Calculated properties

compound  space group  functional  result
La₂Pt₈As  Amm2, #38  DFT-r2SCAN  ⟨q_Bader⟩(La) 1.77 e; ⟨q_Bader⟩(Pt) -0.47 e; ⟨q_Bader⟩(As) 0.20 e
InZrSe2  C2/m  r²SCAN+rVV10  Zr NQCC (absolute value) 13.7 MHz; highest ν_NQR(Zr) 3.96 MHz; electric field gradient V_zz at Se 5.22 ×10²¹ V/m²; (V_xx − V_yy)/V_zz at the Se site 0.27
C₃H₆K₂N₁₀O₄  P-1, #2  DFT-HSE06  calculated bandgap energy 4.08 eV
PtIn₈O₈  Fm-3m, #225  DFT-r2SCAN  conduction-band density-of-states effective mass 0.13 m₀; N_c at 300 K 1.2e+18 cm⁻³; energy difference between the first and second conduction bands 3.02 eV; hole effective mass 4.5 m₀; m_dh* 16 m₀; effective density of states in the valence band at 300 K 1.6e+21 cm⁻³